With r²SCAN+rVV10, we obtain for BiCs<sub>3</sub>O<sub>4</sub> (No. 44) a nearest-neighbour Bi–O distance of 1.99 angstrom and a nearest-neighbour Cs–O distance of 2.70 angstrom.
With r2SCAN meta-GGA, we obtain for Nb<sub>2</sub>Te<sub>2</sub>S (No. 11) a nearest-neighbour Nb–S distance of 2.42 angstrom and a nearest-neighbour Nb–Te distance of 2.76 angstrom.
With r²SCAN+U, we obtain for ZrCo<sub>4</sub>Cu<sub>3</sub>O<sub>12</sub> (No. 71) a nearest-neighbour Cu–O distance of 1.86 angstrom, a nearest-neighbour Co–O distance of 1.87 angstrom and a nearest-neighbour Zr–O distance of 2.37 angstrom.
Calculations on Bi<sub>2</sub>TeSeCl<sub>2</sub> (No. 156) with r²SCAN+rVV10 yield a nearest-neighbour Bi–Se distance of 2.85 angstrom, a nearest-neighbour Bi–Cl distance of 2.95 angstrom and a nearest-neighbour Bi–Te distance of 3.00 angstrom.
Calculations on GaRhHf<sub>4</sub> (No. 97) with r2SCAN meta-GGA yield a nearest-neighbour Rh–Ga distance of 2.65 angstrom and a nearest-neighbour Hf–Rh distance of 2.81 angstrom.
Calculations on Ti<sub>2</sub>K<sub>3</sub>Cl<sub>9</sub> (No. 36) with r²SCAN+U+rVV10 yield a nearest-neighbour Ti–Cl distance of 2.31 angstrom and a nearest-neighbour K–Cl distance of 3.19 angstrom.
Calculations on Cu<sub>6</sub>Rh (No. 166) with r2SCAN meta-GGA yield a d<sub>NN</sub>(Cu–Cu) of 2.40 angstrom and a nearest-neighbour Rh–Cu distance of 2.51 angstrom.
With r²SCAN+U, we obtain for OsCoBiO<sub>6</sub> (No. 149) a nearest-neighbour Co–O distance of 1.90 angstrom, a nearest-neighbour Os–O distance of 1.92 angstrom and a nearest-neighbour Bi–O distance of 2.34 angstrom.
With r²SCAN+rVV10, we obtain for C18H12N2O4 (C2/c) a nearest-neighbour C–H distance of 1.08 angstrom, a nearest-neighbour O–N distance of 1.23 angstrom and a d<sub>NN</sub>(C–C) of 1.39 angstrom.
Calculations on perovskite VNaF<sub>3</sub> with r²SCAN+U yield a nearest-neighbour V–F distance of 2.08 angstrom and a nearest-neighbour Na–F distance of 2.27 angstrom.
With r2SCAN meta-GGA, we obtain for Cs<sub>2</sub>U<sub>3</sub>O<sub>14</sub>Te<sub>2</sub> (No. 2) a nearest-neighbour U–O distance of 1.81 angstrom, a nearest-neighbour Te–O distance of 1.86 angstrom and a nearest-neighbour Cs–O distance of 3.04 angstrom.
Calculations on LiFr<sub>2</sub>PS<sub>4</sub> (No. 70) with r²SCAN+rVV10 yield a nearest-neighbour P–S distance of 2.05 angstrom, a nearest-neighbour Li–S distance of 2.38 angstrom and a nearest-neighbour Fr–S distance of 3.53 angstrom.